Calculated properties

Within r2SCAN molecular dynamics, the recoil ejection of HfF from the surface of fluorinated ($\bar{1}$11)-oriented surface of monoclinic-phase HfO$_2$ with fluorine at 18.3 atoms per square nanometre (HfF given 12.42 eV along the outward surface normal as one unit, bound by 4 Hf-O and 4 Hf-F bonds, Hf 2.02 Å beneath the top atom, 1.31 nm² cell, T = 0 K, one MD run, leaving fragment counted as the kicked atoms and any ligands that stayed on them, without those that detached) (remark: may be off, as the trajectory didn't conserve energy well) is found to have a surface-normal kinetic energy of the escaping fragment at 139.06 fs of 2.83 eV, a surface-normal kinetic energy of the escaping fragment at 168.37 fs of 2.97 eV, a surface-normal kinetic energy of the escaping fragment at 198.37 fs of 3.07 eV, a surface-normal kinetic energy of the escaping fragment at 225.37 fs of 2.97 eV, a surface-normal kinetic energy of the escaping fragment at 258.37 fs of 2.40 eV and a surface-normal kinetic energy of the escaping fragment at 292.86 fs of 1.66 eV.